When Ba₃GeTe in Pnma is calculated with r2SCAN, the D_calc is 4.78 g/cc and the energy of cohesion is 3.60 eV atom⁻¹.
We ran r2SCAN+rVV10 on α-HfNI and found that its D_calc is 7.45 g/cc, its decomposition energy (negative if stable) is -118 meV per atom and its energy of cohesion is 5.99 eV atom⁻¹.
We ran r2SCAN+rVV10 on intermetallic PbSn in P4/mmm and found that its D_calc is 9.40 g/cc, its decomposition energy (negative if stable) is 99 meV per atom, its energy of cohesion is 3.19 eV atom⁻¹ and its electronic DOS g(E_F) is 0.40 per eV per atom.
We ran r2SCAN+D4 on SbOCl in C2/m and found that its D_calc is 4.37 g/cc and its decomposition energy (negative if stable) is 9 meV per atom. Experimentally, SbOCl (P21/c) has a density of 4.36 g/cm³ (single crystal, X-ray density from cell, X-ray diffraction).
When P₂Te₄O₁₃ in P2₁/c is calculated with r2SCAN+D4, the D_calc is 4.96 g/cc and the decomposition energy (negative if stable) is -7 meV per atom. Measurements on P2Te4O13 (P21/c) find a density of 4.9 g/cm³ (measured density).
When yttrium scandium gallium germanide (Y₄ScGaGe₂) in Cmcm is calculated with r2SCAN, the D_calc is 5.18 g/cc, the decomposition energy (negative if stable) is 28 meV per atom, the energy of cohesion is 4.69 eV atom⁻¹ and the electronic DOS g(E_F) is 0.47 per eV per atom.
When Ca₂NH in I4₁/amd is calculated with r2SCAN+D3, the D_calc is 2.56 g/cc and the decomposition energy (negative if stable) is 12 meV per atom.
We ran r2SCAN+rVV10 on L10 MgIn and found that its D_calc is 5.16 g/cc, its decomposition energy (negative if stable) is -11 meV per atom, its energy of cohesion is 2.37 eV atom⁻¹ and its electronic DOS g(E_F) is 0.35 per eV per atom.